First-principles data

formula & functional & G_H [GPa] & Young's modulus (Voigt–Reuss–Hill average) [GPa] & stiffness matrix element C11 [GPa] & stiffness matrix element C12 [GPa] & stiffness matrix element C44 [GPa] & ν_H \\
\hline
L12-ordered Fe3Pt & MACE-MPA-0 (machine-learned potential) & 47.99 & 131.4 & 191.5 & 155.9 & 90.75 & 0.369 \\